YSc2InN4 (I4/mmm), on the lattice of YSc2GaN4; GGA-PBEsol; me* 0.30 mₑ
Pb3Ti2SnO9 (P4mm), +2% biaxial strain in the (100) plane, other dimensions held; GGA-PBEsol; mean nearest-neighbour (NN) spacing 2.052 Å; distance from lead to the closest atom in its first coordination shell 2.503 Å; longest Pb–neighbour distance in the first coordination sphere 3.216 Å
ordered GaSe0.5S0.5 (R3m); PBE+D3(BJ); frequency of the lowest Γ-point optical mode (negative values denote imaginary frequencies) 63.30 cm⁻¹
IrRhAg6 (P-6m2); r²SCAN; cell volume per atom 16.4 Å³/atom
Zr2Fe3Ge (P6_3/mmc); GGA-PBE; max. atomic spin moment ms 1.710 Bohr magnetons
SbBN2 (Pmma); LDA; DOS within ~0.2 eV of EF 0.473 states/eV per atom
CuMnO2 (C2/m); GGA-PBEsol; distance from oxygen to the closest atom in its first coordination shell 1.820 Å; longest O–neighbour distance in the first coordination sphere 1.929 Å
mercury(II) sulfide (P6_3mc); r²SCAN; frequency of the lowest Γ-point optical mode (negative values denote imaginary frequencies) 20.49 cm⁻¹
ordered MoS0.5Se1.5 (P-3m1), +1.5% biaxial strain in the (0001) plane; r2SCAN+D3(BJ); me* 0.64 mₑ
EuH2 (Pnma), +0.75% biaxial strain in the (001) plane; GGA-PBEsol; longest H–neighbour distance in the first coordination sphere 2.912 Å; perpendicular strain ε⊥ along the (001) normal -0.465 %
Ti2VS4Se2 (P3m1), -3% biaxial strain in the (0001) plane, other dimensions held; PBE+D3(BJ); net magnetic moment μ 0.07 Bohr magnetons per atom
BaPbZr2O6 (Cm); r²SCAN; me* 0.68 mₑ